PBEsol predicts that orthorhombic Sn<sub>2</sub>Cd<sub>2</sub>S<sub>2</sub>TeSe (Pmm2, No. 25) has a mixing enthalpy with respect to Pmmn SnCdSSe and Pmmn SnCdSTe of 8.271 meV atom⁻¹.